Calculated properties

Formula & Symmetry & Functional & Result \\
\hline
HfGeH & Cmcm & r2SCAN & computed E$_g$ 0.00 eV \\
AlSi$_3$C$_3$N & Pm & r2SCAN & net magnetization 0.00 μ_B/atom \\